Simulation summary

| formula | space group | system | functional | remark | result | experiment |
|---|---|---|---|---|---|---|
| Ti4Pd4Au3(101) surface | I4/mmm, no. 139 | 9.9 Å slab | LDA | doubtful: it includes the strain energy of another functional's geometry | surface energy 2.61 J/m² | - |
| Ni6SnTe2(100) surface | I4mm, no. 107 | 3.7 Å slab | HSE06 | - | workfunction 4.54 eV | - |
| delafossite YCuO2 | R-3m | (10-10) surface, 6.1 Å film | HSE06 | - | theoretical energy band gap 0.44 eV | bulk YCuO2 (phase not stated): optical gap 3.5 eV |
| Sr2CaRuO6 | Fm-3m, no. 225 | - | WC | not the ground state | V/N 13.6 Å³/atom | - |
| Y3RhIn2Al3 | P-62m | - | HSE06 | doubtful: it includes the strain energy of another functional's geometry | E_form -0.79 eV/atom | - |
| AgAl3(100) surface | Pmmn, no. 59 | 8.7 Å slab | vdW-DF-cx | - | DOS within ~0.2 eV of E_F 0.379 states/eV per atom | - |
| Mo3Zn | Pm-3n, no. 223 | neutral Mo vacancy, Mo-rich limit, 32-atom supercell | HSE06 | doubtful: it includes the strain energy of another functional's geometry | defect formation energy 3.38 eV | - |
| Hf6IrSb2 | P31m, no. 157 | Bi atom occupying a Sb lattice site, substituted fraction x = 1/6 | HSE06 | - | DOS within ~0.4 eV of E_F 0.441 states/eV per atom | - |
| IrPdGe | P4/nmm, no. 129 | Ni atom occupying an Ir lattice site, substituted fraction x = 1/8 | PBEsol | - | lattice constant a 3.797 Å; c-axis length 6.301 Å; average nearest-neighbor distance at the 12-coordinate dopant site 2.681 Å; relative change in volume per atom -1.706 % | - |
| RbErO2 | R-3m | - | OFR2 | - | theoretical gap between the highest occupied and lowest unoccupied levels 0.000 eV | - |
| Pt5InBi | P4/mmm, no. 123 | neutral Pt vacancy (12-fold site), 28-atom cell, chemical potentials of the pure elements | PET-OMAD-S (machine-learned potential) | - | defect formation energy 0.60 eV | - |
| Ti3Nb3Si4 | Amm2 | neutral Si vacancy (site 3 of 3), 30-atom cell | PBEsol | - | DOS within ~0.4 eV of E_F 0.587 states/eV per atom | - |
| Cu3In2GaSe6 | C2, no. 5 | - | MACE-MPA-0 (machine-learned potential) | - | E_form -0.46 eV/atom | - |
| Ti4WAl2C3 | R3m | neutral W-on-Al antisite (next to 6 Al and 6 Ti), 40-atom cell, from the pure elements | PBEsol | - | defect formation energy 2.36 eV | - |
| In5N2As2Sb | Cm, no. 8 | neutral In vacancy (site 1 of 5), 30-atom simulation cell | HSE06 | - | DOS within ~0.4 eV of E_F 0.228 states/eV per atom | - |
| Y3PtIn3Sn2 | - | (10-10) film, about 13 Å thick (on the ordered crystal's own axes), with Ge for the outermost Sn | r2SCAN | - | DOS within ~0.2 eV of E_F 0.337 states/eV per atom | - |
| Tl2SnF2Br3Cl | Cm | - | SevenNet-0 (machine-learned potential) | doubtful: it includes the strain energy of another functional's geometry | excess enthalpy over a mechanical mixture of C2/m Tl2SnF2Cl4 and C2/m Tl2SnF2Br4 -1.010 meV/atom | - |
| RbKBi2O4 | C2, no. 5 | - | SevenNet-0 (machine-learned potential) | - | K_0 21 GPa | - |
| HfRh6Sb | P4/mmm, no. 123 | neutral interstitial C atom, 32-atom simulation cell | r²SCAN+SOC | - | DOS within ~0.4 eV of E_F 0.640 states/eV per atom | - |
| Hf2V3Fe | P63/mmc | (10-10) surface, 8.9 Å film | PBEsol | - | surface energy 2.64 J/m² | - |
| Ga3Al2As5(100) surface | I-4m2, no. 119 | 8.0 Å slab | r2SCAN | - | IP 5.38 eV | - |
| HfTaNb2S8 | C2/m | - | r2SCAN | - | DOS within ~0.4 eV of E_F 0.358 states/eV per atom | - |
| LiC2HO2 | P-1 | (010) surface, 4.7 Å film | SCAN | - | IP 6.55 eV | - |
| RaCoN3(010) surface | C2/m, no. 12 | 8.9 Å slab | HISS | - | electron affinity 2.16 eV | - |